Q: What does DFT-r2SCAN give for monoclinic Ba3Sb2(PO4)4 (C2/c, monoclinic)?
A: The 3p-projected electron count per P site in the occupied bands is 1.1, the band center ε_3p − E_VBM of occupied P states is -4.96 eV, the 2p-projected electron count per O site in the occupied bands is 5.1 and the band center ε_2p − E_VBM of occupied O states is -2.84 eV.

Q: What does DFT-r2SCAN give for monoclinic Ca5Au12Al2 (C2/m, monoclinic)?
A: The 5d-projected electron count per Au site in the occupied bands is 9.8, the barycentre of the filled part of the Au 5d band referenced to the Fermi energy is -4.86 eV, the 3p-projected electron count per Al site in the occupied bands is 2.5 and the barycentre of the filled part of the Al 3p band referenced to the Fermi energy is -4.09 eV.

Q: What does DFT-r2SCAN give for monoclinic Ag2ZnPdF6 (P2_1/c, monoclinic)?
A: The 4d-projected electron count per Ag site in the occupied bands is 9.9, the band center ε_4d − E_VBM of occupied Ag states is -1.09 eV, the 3d-projected electron count per Zn site in the occupied bands is 9.9, the band center ε_3d − E_VBM of occupied Zn states is -4.43 eV, the 4d-projected electron count per Pd site in the occupied bands is 8.4 and the band center ε_4d − E_VBM of occupied Pd states is -1.91 eV.

Q: What does DFT-r2SCAN give for orthorhombic tungsten semicarbide (Pnnm, orthorhombic)?
A: The 5d-projected electron count per W site in the occupied bands is 4.9, the barycentre of the filled part of the W 5d band referenced to the Fermi energy is -3.96 eV, the 2p-projected electron count per C site in the occupied bands is 3.3 and the barycentre of the filled part of the C 2p band referenced to the Fermi energy is -6.27 eV.

Task: estimate the DFT-r2SCAN result for BaSr3Ag4 (Im-3m).
Answer: 5p-projected electron count per Ba site in the occupied bands 6.0, barycentre of the filled part of the Ba 5p band referenced to the Fermi energy -14.24 eV, 4d-projected electron count per Ag site in the occupied bands 9.9 and barycentre of the filled part of the Ag 4d band referenced to the Fermi energy -4.93 eV

Q: What does DFT-r2SCAN give for orthorhombic V2NiGa (Immm, orthorhombic)?
A: The 4p-projected electron count per Ga site in the occupied bands is 2.7 and the barycentre of the filled part of the Ga 4p band referenced to the Fermi energy is -3.29 eV.

Q: What does r²SCAN+U give for CuFeCm2O6 (P21/c)?
A: The number of electrons in occupied 5f states per curium atom is 7.1, the ε_5f − E_VBM (Cm, occupied states) is -1.01 eV, the 2p-projected electron count per O site in the occupied bands is 4.9 and the band center ε_2p − E_VBM of occupied O states is -2.89 eV.

Task: estimate the DFT-r2SCAN result for monoclinic RbNpO4 (P2_1/c, monoclinic).
Answer: 2p-projected electron count per O site in the occupied bands 4.4 and band center ε_2p − E_VBM of occupied O states -2.32 eV

Q: What does r²SCAN+U give for orthorhombic Ba2CoTaO6 (Immm, orthorhombic)?
A: The 5p-projected electron count per Ba site in the occupied bands is 5.9, the band center ε_5p − E_VBM of occupied Ba states is -10.12 eV, the 3d-projected electron count per Co site in the occupied bands is 6.8, the band center ε_3d − E_VBM of occupied Co states is -4.74 eV, the 5d-projected electron count per Ta site in the occupied bands is 2.5 and the band center ε_5d − E_VBM of occupied Ta states is -3.31 eV.

Task: estimate the DFT-r2SCAN result for rhombohedral In15SnO24 (R-3, rhombohedral).
Answer: 5p-projected electron count per Sn site in the occupied bands 0.9, barycentre of the filled part of the Sn 5p band referenced to the Fermi energy -6.62 eV, 2p-projected electron count per O site in the occupied bands 4.9 and barycentre of the filled part of the O 2p band referenced to the Fermi energy -5.15 eV

Q: What does DFT-r2SCAN give for trigonal Ca3Pd4Sn2P2 (P-3m1, trigonal)?
A: The 4d-projected electron count per Pd site in the occupied bands is 9.5, the barycentre of the filled part of the Pd 4d band referenced to the Fermi energy is -3.04 eV, the 5s-projected electron count per Sn site in the occupied bands is 1.5, the barycentre of the filled part of the Sn 5s band referenced to the Fermi energy is -7.35 eV, the 5p-projected electron count per Sn site in the occupied bands is 2.7 and the barycentre of the filled part of the Sn 5p band referenced to the Fermi energy is -3.12 eV.

Task: estimate the r²SCAN+U result for tetragonal NaBa2CeF8 (I-4m2, tetragonal).
Answer: 5p-projected electron count per Ba site in the occupied bands 5.9, band center ε_5p − E_VBM of occupied Ba states -12.38 eV, 5d-projected electron count per Ce site in the occupied bands 0.9, band center ε_5d − E_VBM of occupied Ce states -5.90 eV, 4f-projected electron count per Ce site in the occupied bands 1.2 and band center ε_4f − E_VBM of occupied Ce states -0.37 eV

Task: estimate the DFT-r2SCAN result for tetragonal Ti4Fe (I4/mmm, tetragonal).
Answer: 3d-projected electron count per Ti site in the occupied bands 3.0, barycentre of the filled part of the Ti 3d band referenced to the Fermi energy -1.40 eV, 3d-projected electron count per Fe site in the occupied bands 7.0 and barycentre of the filled part of the Fe 3d band referenced to the Fermi energy -1.90 eV

Task: estimate the r²SCAN+rVV10 result for tetragonal Tl2ZnGeSe4 (I-42m, tetragonal).
Answer: 6s-projected electron count per Tl site in the occupied bands 1.8, band center ε_6s − E_VBM of occupied Tl states -4.62 eV, 6p-projected electron count per Tl site in the occupied bands 1.1, 3d-projected electron count per Zn site in the occupied bands 10, band center ε_3d − E_VBM of occupied Zn states -6.63 eV and 4s-projected electron count per Ge site in the occupied bands 1.3

Q: What does DFT-r2SCAN give for tetragonal Lu2CoGa8 (P4/mmm, tetragonal)?
A: The 4s-projected electron count per Ga site in the occupied bands is 1.0, the barycentre of the filled part of the Ga 4s band referenced to the Fermi energy is -6.65 eV, the 4p-projected electron count per Ga site in the occupied bands is 2.0 and the barycentre of the filled part of the Ga 4p band referenced to the Fermi energy is -3.85 eV.

Q: What does DFT-r2SCAN give for monoclinic Ti6Ga3Al (P2_1/m, monoclinic)?
A: The 3d-projected electron count per Ti site in the occupied bands is 2.9, the barycentre of the filled part of the Ti 3d band referenced to the Fermi energy is -1.43 eV, the 4s-projected electron count per Ga site in the occupied bands is 1.2, the barycentre of the filled part of the Ga 4s band referenced to the Fermi energy is -6.92 eV, the 4p-projected electron count per Ga site in the occupied bands is 2.5 and the barycentre of the filled part of the Ga 4p band referenced to the Fermi energy is -2.79 eV.

Task: estimate the DFT-r2SCAN result for hexagonal V2GeC (P6_3/mmc, hexagonal).
Answer: 2p-projected electron count per C site in the occupied bands 3.3 and barycentre of the filled part of the C 2p band referenced to the Fermi energy -4.72 eV

Task: estimate the r²SCAN+rVV10 result for orthorhombic AuSnSb2 (Cmmm, orthorhombic).
Answer: 5d-projected electron count per Au site in the occupied bands 9.6, barycentre of the filled part of the Au 5d band referenced to the Fermi energy -5.03 eV, 5s-projected electron count per Sn site in the occupied bands 1.7, barycentre of the filled part of the Sn 5s band referenced to the Fermi energy -6.73 eV, 5p-projected electron count per Sn site in the occupied bands 2.4 and barycentre of the filled part of the Sn 5p band referenced to the Fermi energy -3.11 eV

Task: estimate the r²SCAN+rVV10 result for IrBi4 (R-3m).
Answer: 5d-projected electron count per Ir site in the occupied bands 8.1, barycentre of the filled part of the Ir 5d band referenced to the Fermi energy -3.15 eV, 6s-projected electron count per Bi site in the occupied bands 1.9, barycentre of the filled part of the Bi 6s band referenced to the Fermi energy -11.28 eV, 6p-projected electron count per Bi site in the occupied bands 3.0 and barycentre of the filled part of the Bi 6p band referenced to the Fermi energy -3.39 eV

Task: estimate the DFT-r2SCAN result for tetragonal Sc2Sb (I4/mmm, tetragonal).
Answer: 3d-projected electron count per Sc site in the occupied bands 1.9, barycentre of the filled part of the Sc 3d band referenced to the Fermi energy -1.57 eV, 5s-projected electron count per Sb site in the occupied bands 1.5, barycentre of the filled part of the Sb 5s band referenced to the Fermi energy -10.15 eV, 5p-projected electron count per Sb site in the occupied bands 4.0 and barycentre of the filled part of the Sb 5p band referenced to the Fermi energy -3.40 eV

Q: What does DFT-r2SCAN give for Hf2Fe2Co5 (Fmmm)?
A: The 5d-projected electron count per Hf site in the occupied bands is 3.2, the barycentre of the filled part of the Hf 5d band referenced to the Fermi energy is -2.72 eV, the 3d-projected electron count per Fe site in the occupied bands is 6.8, the barycentre of the filled part of the Fe 3d band referenced to the Fermi energy is -2.85 eV, the 3d-projected electron count per Co site in the occupied bands is 7.8 and the barycentre of the filled part of the Co 3d band referenced to the Fermi energy is -2.60 eV.

Q: What does r²SCAN+rVV10 give for triclinic C18H18N2O6 (P-1, triclinic)?
A: The 2p-projected electron count per N site in the occupied bands is 3.5 and the band center ε_2p − E_VBM of occupied N states is -4.07 eV.

Q: What does DFT-r2SCAN give for hexagonal Ba3Ni(CN)3 (P6_3/m, hexagonal)?
A: The 5p-projected electron count per Ba site in the occupied bands is 5.9, the barycentre of the filled part of the Ba 5p band referenced to the Fermi energy is -14.77 eV, the 3d-projected electron count per Ni site in the occupied bands is 8.7, the barycentre of the filled part of the Ni 3d band referenced to the Fermi energy is -3.52 eV, the 2p-projected electron count per C site in the occupied bands is 2.8 and the barycentre of the filled part of the C 2p band referenced to the Fermi energy is -6.59 eV.

Task: estimate the DFT-r2SCAN result for tetragonal Mn2CoInN (P4/mmm, tetragonal).
Answer: 3d-projected electron count per Mn site in the occupied bands 5.6, barycentre of the filled part of the Mn 3d band referenced to the Fermi energy -2.89 eV, 3d-projected electron count per Co site in the occupied bands 7.8, barycentre of the filled part of the Co 3d band referenced to the Fermi energy -1.90 eV, 5s-projected electron count per In site in the occupied bands 1.3 and barycentre of the filled part of the In 5s band referenced to the Fermi energy -6.75 eV

Task: estimate the DFT-r2SCAN result for BaAg4Sn (F-43m).
Answer: 5p-projected electron count per Sn site in the occupied bands 3.5 and barycentre of the filled part of the Sn 5p band referenced to the Fermi energy -1.84 eV

Q: What does DFT-r2SCAN give for orthorhombic Gd3Ni2Hg2 (Cmmm, orthorhombic)?
A: The 5d-projected electron count per Hg site in the occupied bands is 9.8 and the barycentre of the filled part of the Hg 5d band referenced to the Fermi energy is -7.62 eV.

Q: What does r²SCAN+rVV10 give for trigonal RbKAu2Te2 (P-3m1, trigonal)?
A: The 5s-projected electron count per Te site in the occupied bands is 1.8, the barycentre of the filled part of the Te 5s band referenced to the Fermi energy is -11.83 eV, the 5p-projected electron count per Te site in the occupied bands is 4.8 and the barycentre of the filled part of the Te 5p band referenced to the Fermi energy is -3.15 eV.

Q: What does DFT-r2SCAN give for orthorhombic YbPd2Si (Pnma, orthorhombic)?
A: The 5d-projected electron count per Yb site in the occupied bands is 1.9, the barycentre of the filled part of the Yb 5d band referenced to the Fermi energy is -3.47 eV, the 4f-projected electron count per Yb site in the occupied bands is 13.6, the barycentre of the filled part of the Yb 4f band referenced to the Fermi energy is -0.71 eV, the 4d-projected electron count per Pd site in the occupied bands is 9.3 and the barycentre of the filled part of the Pd 4d band referenced to the Fermi energy is -3.51 eV.

Task: estimate the DFT-r2SCAN result for rhombohedral KSb(PO4)2 (R-3, rhombohedral).
Answer: 3p-projected electron count per K site in the occupied bands 6.0, band center ε_3p − E_VBM of occupied K states -10.44 eV, 5s-projected electron count per Sb site in the occupied bands 0.7, band center ε_5s − E_VBM of occupied Sb states -10.09 eV, 5p-projected electron count per Sb site in the occupied bands 1.1 and band center ε_5p − E_VBM of occupied Sb states -6.86 eV

Task: estimate the DFT-r2SCAN result for hexagonal La3Mg3Pt2Cu (P-62m, hexagonal).
Answer: 3d-projected electron count per Cu site in the occupied bands 9.8 and barycentre of the filled part of the Cu 3d band referenced to the Fermi energy -3.08 eV

Q: What does DFT-r2SCAN give for Zn2ScO2(PO4) (C2/c)?
A: The 2p-projected electron count per O site in the occupied bands is 5.1 and the band center ε_2p − E_VBM of occupied O states is -3.03 eV.

Q: What does r²SCAN+rVV10 give for triclinic C12H10Cl2N2Zn (P-1, triclinic)?
A: The 2p-projected electron count per N site in the occupied bands is 3.7, the band center ε_2p − E_VBM of occupied N states is -4.60 eV, the 1s-projected electron count per H site in the occupied bands is 0.7, the band center ε_1s − E_VBM of occupied H states is -5.79 eV, the 3d-projected electron count per Zn site in the occupied bands is 10 and the band center ε_3d − E_VBM of occupied Zn states is -4.93 eV.